Cs2MgH2F2 (I4/mmm), -1.5% uniaxial strain along [001]
functional: DFT-LDA
theoretical E_gap: 3.62 eV

Y3TaO7 (Cmcm), +2% biaxial strain in the (001) plane, other dimensions held
functional: DFT (PBE)
average distance from each atom to its closest neighbor: 2.124 angstrom
shortest Y nearest-neighbour distance: 2.225 angstrom
largest Y–ligand distance in the first coordination shell: 2.697 angstrom

LaO6RuSc2 (R3)
functional: MACE-MPA-0+D3(BJ) (machine-learned potential)
second-order elastic constant C44: 46.13 GPa

cubic perovskite BaGeO3 (Pm-3m), started as C2/m
functional: DFT (PBEsol)
enthalpy of formation: -2.27 eV/atom